DFT results

1. (1 0 1)-oriented stannite-type Cu2ZnSiTe4 surface, terminated by a half layer of Zn, with Te beneath, from the bulk band edges: HSE06 ionization potential 5.20 eV
2. low quartz (SiO2), Ge dopant on a Si site adjacent to a Ge dopant on a Si site (Ge_{Si}–Ge_{Si}): PBE0 (remark: Ge_Si–Ge_Si(-2) has rearranged away from the named sites; some electrons of Ge_Si–Ge_Si(-2) may be the host's own; the host may rearrange around Ge_Si–Ge_Si(-2)) transition level above valence band (0/-2) 7.41 eV
3. (1 0 0)-oriented Sr2Ru2Ge2N surface (space group C2/m), Sr-terminated, with RuGe beneath: r2SCAN work function 2.25 eV
4. ScFe4Al8 (space group I4/mmm), (100) surface, ending in Al over Al and 4 Fe and, on the other side, ending in ScAl4 over Al: r2SCAN mean surface energy 1.69 J/m², mean tensile surface stress averaged over directions 1.4 N/m